DFT results

A surface W atom (bonded to 10 W, and to S of the adsorbate; 0.1 Å above the adsorbate-free surface's top heavy atom; one of 2 alike) beside intact adsorbed H2S on uncovered (110) face of tungsten (surface concentration Γ = 0.88 nm⁻²) was studied in RPBE ΔSCF on r²SCAN+rVV10 geometries (remark: its lab check passed, but had no case like this; at best metastable, as a reacted form is lower), where its EB(W 4f7/2) (EF = 0, calibrated to one experimental line) equals 31.21 eV and its W 4f7/2 relative binding energy (substrate line set to zero) equals -0.19 eV.